First-principles data

Calculations on Sr$_8$Pd$_{23}$NbO$_{32}$(010) surface (Imm2, orthorhombic) with r²SCAN yield a surface energy γ of 1.54 J/m2. With r2SCAN+U, we obtain for BaMn$_2$Si$_2$O$_7$(11$\bar{2}$) surface (C2/c, monoclinic) a surface energy γ of 0.86 J/m2. Calculations on TbMgNi(111) surface (Cmcm, orthorhombic) (spin-unpolarized) with r²SCAN yield a surface energy γ of 1.08 J/m2. With r²SCAN, we obtain for UCo$_4$B(10$\bar{1}$0) surface (P6/mmm, hexagonal) a surface energy γ of 2.25 J/m2.